{"formula": "anhydrite (calcium sulfate)", "case": "-0.5% isotropic strain within the (100) plane", "xc": "optB88-vdW", "electron effective mass [m_e]": 0.53}
{"formula": "trigonal S6 Sn2 Ti1", "sg": "P-3m1", "case": "(0001)-plane biaxial strain: +2.4%, cell clamped out of plane", "xc": "PBE+D3(BJ)", "remark": "doubtful", "electron effective mass [m_e]": 0.45}
{"formula": "orthorhombic C1 Ge1 O8 Si1 Sn1", "sg": "Imm2", "xc": "DFT (PBEsol)", "electron effective mass [m_e]": 0.38}
{"formula": "cubic cesium tin bromide", "sg": "Pm-3m", "case": "+2% [110] uniaxial strain, lateral dimensions fixed", "xc": "GLLB-SC", "electron effective mass [m_e]": 0.20}
{"formula": "cubic barium titanate", "observed": "BaTiO3 (P4mm): electron mass = 6.5 m_e (n-type)", "xc": "DFT-LDA", "remark": "doubtful: the differences between the cells may be largely numerical noise or rounding", "electron effective mass [m_e]": 0.53}
{"formula": "HfZr3O8", "sg": "I-42m", "xc": "DFT (PBE)", "electron effective mass [m_e]": 0.80}
{"formula": "trigonal Mo1 Se1 Te1", "sg": "P-3m1", "xc": "rev-vdW-DF2", "electron effective mass [m_e]": 0.58}
{"formula": "rhombohedral Bi1 Li2 Nb1 O6", "sg": "R-3", "case": "+0.75% isotropic strain within the (0001) plane", "xc": "SCAN", "electron effective mass [m_e]": 0.65}
{"formula": "Ca2WTeO8", "sg": "I-4", "case": "-3% biaxial strain in the (100) plane, other dimensions held", "xc": "r2SCAN meta-GGA", "electron effective mass [m_e]": 1.24}
{"formula": "Ga2SeS", "sg": "P-6m2", "xc": "rev-vdW-DF2", "electron effective mass [m_e]": 0.15}
{"formula": "tetragonal Bi1 Li2 O6 Sb1", "sg": "P4/m", "xc": "r2SCAN meta-GGA", "electron effective mass [m_e]": 0.31}
{"formula": "SnGe2N4", "sg": "Imma", "case": "+1.5% biaxial strain in the (001) plane, other dimensions held", "xc": "DFT-LDA", "remark": "doubtful: the gap is so narrow that the bands may be inverted", "electron effective mass [m_e]": 0.10}
{"formula": "tetragonal γ-lithium aluminate", "xc": "DFT (PBE)", "electron effective mass [m_e]": 0.47}
{"formula": "high quartz (silica)", "observed": "SiO2 (amorphous): electron mass = 0.5 m_e (film, tunnelling effective mass, thermally grown thin oxide, Fowler-Nordheim tunnelling)", "xc": "r2SCAN meta-GGA", "electron effective mass [m_e]": 0.52}
{"formula": "monoclinic As1 Ga4 In2 P5", "sg": "Cm", "case": "-3.6% [100] uniaxial strain, lateral dimensions fixed", "xc": "DFT (PBEsol)", "remark": "doubtful", "electron effective mass [m_e]": 0.28}
{"formula": "monoclinic Ge1 O3 Sn1", "sg": "C2/m", "case": "-0.75% isotropic strain within the (001) plane", "xc": "vdW-DF-cx", "electron effective mass [m_e]": 0.45}
{"formula": "hexagonal Lu2 N2 S2 Zr1", "sg": "P-6m2", "case": "in the unit cell of Y2ZrN2S2", "xc": "vdW-DF-cx", "electron effective mass [m_e]": 0.56}
{"formula": "monoclinic Al4 Mg1 O8 Zn1", "sg": "Cm", "case": "+0.75% isotropic strain within the (001) plane", "xc": "PBE+D3", "electron effective mass [m_e]": 0.36}
{"formula": "MgZn5O6", "sg": "P-3m1", "xc": "WC", "electron effective mass [m_e]": 0.22}
{"formula": "cubic cesium lithium chromate", "sg": "F-43m", "xc": "r2SCAN meta-GGA", "electron effective mass [m_e]": 3.68}
{"formula": "ScAlN2O8", "sg": "C2", "xc": "DFT (PBE)", "remark": "doubtful", "electron effective mass [m_e]": 4.29}
{"formula": "trigonal Al2 Lu1 O6 Y1", "sg": "P-3m1", "xc": "DFT (PBEsol)", "electron effective mass [m_e]": 0.38}
{"formula": "tetragonal Hf1 O6 Sr2 Ti1", "sg": "P4/mmm", "xc": "DFT-LDA", "electron effective mass [m_e]": 0.58}
{"formula": "Cd4Pb2SeS5", "sg": "P3m1", "xc": "DFT (PBE)", "remark": "doubtful", "electron effective mass [m_e]": 0.82}